Computed values

With r²SCAN, we obtain for a •Si≡C_3 centre near the polar-face 4H-SiC/SiO2 interface (0.8 Å into the 4H-SiC from interface 1, the Si face, (0001), of 4H-SiC against SiO2, total charge 0, reaction: Si-H + H2O → Si-OH + H2) (remark: one path at one site in one model; not checked against measurements) a forward barrier of 1.92 eV, a reverse barrier of 2.00 eV and a reaction energy (final less initial state) of -0.08 eV.
With ωB97M-V//ωB97X-D3(BJ), we obtain for the gas-phase dissociative ionization e⁻ + GeMe3I → GeMe3⁺ + I + 2 e⁻ (remark: not checked against measurements) a thermochemical threshold energy at 0 K of 9.35 eV.
With HSE, we obtain for N on O's site in amorphous In-Ga-Zn oxide (In:Ga:Zn = 1:2:1) (at an O site originally bonded to Ga at 1.95 Å, Ga at 1.98 Å, Zn at 2.03 Å, In at 2.16 Å) (remark: a learned potential made the glass; not checked against measurements, and a related check on crystals missed; one site in one model) a transition level above valence band (+1/-1) of 1.83 eV.
Calculations on the reaction Mo(cht)(CO)3 → Mo(cht)(CO)2* + CO* (Mo(cht)(CO)3 = tricarbonyl(cycloheptatriene)molybdenum) at a full inhibitor layer of butanal (bound by butanal → C4H7O* + ½ H2; 5.9 per nm²) on clean Mo(110) (lateral cell area 1.54 nm², under 10 Pa of gas) with transition-state theory on r2SCAN+rVV10 (remark: not checked against measurements; from a constrained structure, not a true saddle; with estimated vibrations) yield a log10 of the prefactor of the reaction from the adsorbed state in s⁻¹ (250 °C) of 9.7 and a log10 of the rate constant of the reaction from the adsorbed state in s⁻¹ (250 °C) of -34.7.
Calculations on the reaction MoCl5 → MoCl4* + Cl* at a full inhibitor layer of butanethiol (bound by BuSH → C4H9S* + ½ H2; 5.7 per nm²) on clean Ru(0001) (1.57 nm² periodic slab model) with optB88-vdW//r2SCAN+rVV10 (remark: not checked against measurements; its electronic state is in doubt; the inhibitors move aside, over an unknown barrier; the top may be a constrained point on the way into the layer) yield a transition-state energy (relative to the separated reactants) of 1.10 eV and a shift of the transition-state energy by the inhibitor (inhibited less uninhibited surface, each at its best site) of 6.06 eV.
With r2SCAN+rVV10, we obtain for the reaction Si-O + NH3 → Si-NH2 + H-O of one molecule with one Si-O bond in amorphous SiO2 of ordinary density, built by bond switching (at one 1.61 Å bond picked as typical, with the attacked Si bonded to 4 O, and the leaving O to 2 Si at an angle of 132° to the bond, with the molecule beside it, before it reacts) (remark: the glass is a bond-switching model) a distance from the attacked Si to the leaving O of 1.61 Å, a distance from the attacked Si to the molecule's N of 3.51 Å, a distance from the molecule's N to the transferred H of 1.02 Å and a distance from the leaving O to the transferred H of 3.98 Å.
With HSE, we obtain for a single N-for-O substitution in amorphous-phase InGaZnO4 (O site, first coordination shell in the undefected structure: 2 Ga (1.89, 1.89 Å) + 1 In (2.20 Å)) (remark: a learned potential made the glass; not checked against measurements, and a related check on crystals missed; the RPA puts such levels lower in energy; one site in one model) a transition level below conduction band (+1/-1) of 0.65 eV.
With r2SCAN+rVV10, we obtain for a free-standing (010) film of 6 cation layers cut from monoclinic (P21/c) ZrO2 (1×2 cell, bare) (remark: not checked against measurements) a surface energy (mean of both faces) of 1.6 J/m², an energy relative to the bulk monoclinic (P21/c) phase of 446.5 meV per cation and a magnitude of the difference between its faces' vacuum levels of 0.00 eV.
Calculations on NH3 on GaN(0001) carrying Cl at a 3:4 ratio to the top Ga atoms (coverage 0.95 per nm², reacted: its N on 1 Ga, Cl came loose from the slab, and in the surface 4 Ga-Cl bonds opened and 1 Ga-Cl bond formed) with r2SCAN+rVV10 (remark: not checked against measurements; the slab has an unscreened polarization field; other products may be lower) yield a reactive adsorption energy from the gas (negative if exothermic) of -1.49 eV.
With HSE06 on r2SCAN geometries, we obtain for an O atom (bonded to 4 In; 2.61 Å from the defect) at an O vacancy holding one H (charge -1; as H on metal; the missing O was bonded to 3 In; nearest metals In at 1.4 Å, In at 1.9 Å, In at 2.3 Å, In at 3.1 Å and In at 3.8 Å) in amorphous In2O3 (remark: such values missed their lab check; a learned potential made the glass; metals trap two of the electrons, and in HSE06 such forms are almost never as stable as charge +1; the sign means little, as η is near 1) a quadrupole coupling C_Q of ¹⁷O of -2.22 MHz.
With rev-vdW-DF2, we obtain for N(CH3)3 loss from AlH2(N(CH3)3)* to give AlH2* + N(CH3)3* on nickel (111) (remark: this method missed its lab check; only an estimate, as no saddle converged; a reactant or product has no intact minimum; further bonds break past the saddle) an activation barrier from the adsorbed reactant of 1.11 eV.
Calculations on an interstitial H atom near the interface of a Si4O5N2 layer on Si(001) (interface 1, 0.9 Å deep in Si, 1 bonded N neighbours when charged +1, 1 bonded Si when charged -1) with r²SCAN (remark: one site in one model; a metastable level in HSE06; a lower state of another sort isn't counted; the same calculation in HSE06 missed its lab check) yield a transition level above valence band of Si (0/-1) of 0.13 eV.